Compound & Space group & Case & expt. & Method & Result \\
\hline
tetragonal HfTi$_4$Bi$_4$ & I4/m & (210) face & - & PBEsol & work function 4.14 eV \\
orthorhombic La$_3$Si & Pnma & - & - & r2SCAN & theoretical band-gap energy 0.00 eV \\
LaMg3Ga2 & C2/m & - & - & r2SCAN & net magnetization 0.00 Bohr magnetons per atom \\
orthorhombic BaAg$_2$Te$_2$ & Pnma & (011) face & - & r2SCAN & E$_{surf}$ 0.42 J m⁻² \\
ordered scheelite-type bismuth iron molybdate & - & - & - & r2SCAN+U & bulk elastic modulus 82 GPa \\
trigonal Ba$_2$MgH$_6$ & P-3m1 & - & - & r2SCAN with independent particles and HSE06's gap & Abbe number 17.5; variation of the optical absorption onset with polarisation 0.35 eV; high-frequency dielectric constant ε$_∞$ in the independent-particle approximation 4.21; maximum theoretical power conversion efficiency (PCE) of a solar absorber layer 500 nm thick 0.0 %; α(589 nm) 0.00 per μm \\
CuAu-ordered In$_{0.5}$Ga$_{0.5}$Sb & P-4m2 & - & In0.5Ga0.5Sb (alloy, F-43m): electronic permittivity 14.9 (polycrystal, 300 K, infrared reflectivity) & HSEsol & optical dielectric constant 14.32; frequency of the lowest-lying optic mode at the zone centre 49 cm-1; ω$_{max}$(Γ) with LO–TO splitting 222 cm-1 \\
MgIn2O4 & Imma & - & - & HSE06 & theoretical minimum direct band gap 2.97 eV \\
ScFe4Si2 & Pnnm & no spin & - & r2SCAN & V/N 12.2 Å3/atom \\
La2CdN & Cmcm & - & - & r2SCAN & v$_F$ (rms) 4.04 10⁵ m/s; ω$_p$,a 3.64 eV; ω$_p$,b 1.88 eV; plasma frequency ω$_p$ along c 3.32 eV \\
cubic Cs$_2$HgTe & Fm-3m & - & - & r2SCAN+rVV10 & D$_{calc}$ 5.68 g/cm3; ΔE vs. competing phases 12 meV per atom; cohesive energy 2.14 eV atom⁻¹ \\
CaMn2Ge2 & I4/mmm & (001) surface & - & r2SCAN & work function 2.63 eV \\